Computed values

Compound, Symmetry, System, Functional, Result
Cu3N, Pm-3m, +1.6% biaxial strain in the (110) plane, PBEsol, E(ε) − E(0) 3.509 meV/atom; mean in-plane normal stress in the tension-positive convention 2.679 GPa
ordered AlP0.75As0.25, "P-4m2, #115", -, PBEsol, effective mass of electrons 0.30 m₀
o-hafnium oxide, "Pca2_1, #29", under uniaxial strain of -3% in the [010] direction, vdW-DF, E(ε) − E(0) 10.03 meV/atom; stress along the uniaxial loading direction (positive for tension) -8.915 GPa
LiZnSn, F-43m, -, PBEsol, single-crystal elastic constant C44 12.77 GPa; unscreened plasma energy averaged over polarisation directions 8.338 eV; ρ0λ averaged over transport directions 8.338 10⁻¹⁶ Ω m²; Voigt-Reuss-Hill Poisson ratio ν_VRH 0.386; longitudinal sound speed in the polycrystalline material 3.195 km/s; polycrystalline shear wave velocity 1.377 km/s
Cd1 Cu2 O2 S2 Sr2, "I4/mmm, #139", lattice parameters set to Sr2Cu2ZnO2S2 values, r2SCAN, calculated band gap Eg 0.00 eV
HfScCu, P4/mmm, -, PBEsol, "bulk resistivity × MFP, c direction 14.97 10⁻¹⁶ Ω m²; Voigt-Reuss-Hill Poisson ratio ν_VRH 0.340; longitudinal sound speed in the polycrystalline material 4.117 km/s; polycrystalline shear wave velocity 2.028 km/s; Debye temperature from elastic wave velocities 257.2 K"
Ba2 Mg1 S3, "P-3m1, #164", -, LDA, formation energy -1.90 eV atom⁻¹
Au1 Cl1 I1 Na1, "R3m, #160", -, G0W0+BSE, exciton binding energy (lowest direct state) 1.165 eV; index of refraction at 589 nm (excitons included) 1.844